Calculated properties

single H adatom on uncoated AlN(10-10); transition-state theory on r²SCAN+rVV10 (remark: this method missed its lab check on barriers; the prefactor is assumed, and may be tenfold off); site-to-site jump frequency per path along the second-easiest direction at 25 °C: 1.1e-15 s⁻¹; site-to-site jump frequency per path along the second-easiest direction at 100 °C: 5.3e-10 s⁻¹; site-to-site jump frequency per path along the second-easiest direction at 250 °C: 0.0017 s⁻¹; site-to-site jump frequency per path along the second-easiest direction at 400 °C: 7.2 s⁻¹
a single F adatom on bare GaN(10-10); transition-state theory on PBEsol (remark: the same calculation in r2SCAN+rVV10 missed its lab check on barriers; the prefactor is assumed, and may be tenfold off); site-to-site jump frequency per path along the second-easiest direction at 25 °C: 1.1e-24 s⁻¹; site-to-site jump frequency per path along the second-easiest direction at 100 °C: 3.3e-17 s⁻¹; site-to-site jump frequency per path along the second-easiest direction at 250 °C: 1.2e-08 s⁻¹; site-to-site jump frequency per path along the second-easiest direction at 400 °C: 0.00073 s⁻¹
lone Ru atom adsorbed on Cu(110) with both in-plane lattice constants expanded by 3%; transition-state theory on RPBE with r²SCAN+rVV10's prefactor (remark: not checked against measurements; the adatom is metastable, as it's lower once it enters or rearranges the surface); site-to-site jump frequency per path along the second-easiest direction at 25 °C: 2.3e-14 s⁻¹; site-to-site jump frequency per path along the second-easiest direction at 100 °C: 4.1e-09 s⁻¹; site-to-site jump frequency per path along the second-easiest direction at 250 °C: 0.0039 s⁻¹; site-to-site jump frequency per path along the second-easiest direction at 400 °C: 8.2 s⁻¹
H adatom on W(110); transition-state theory on r²SCAN+rVV10 (remark: this method missed its lab check on barriers); site-to-site jump frequency per path along the second-easiest direction at 25 °C: 2.1e+09 s⁻¹; site-to-site jump frequency per path along the second-easiest direction at 100 °C: 1.3e+10 s⁻¹; site-to-site jump frequency per path along the second-easiest direction at 250 °C: 9.9e+10 s⁻¹; site-to-site jump frequency per path along the second-easiest direction at 400 °C: 3.2e+11 s⁻¹
a single Ag adatom on Si(100)-(2×1), with one H on each dimer atom; transition-state theory on r²SCAN+rVV10 (remark: this method missed its lab check on barriers; it lies within the top layers, so is no ordinary adatom); site-to-site jump frequency per path along the second-easiest direction at 25 °C: 2.4 s⁻¹; site-to-site jump frequency per path along the second-easiest direction at 100 °C: 550 s⁻¹; site-to-site jump frequency per path along the second-easiest direction at 250 °C: 280000 s⁻¹; site-to-site jump frequency per path along the second-easiest direction at 400 °C: 8.8e+06 s⁻¹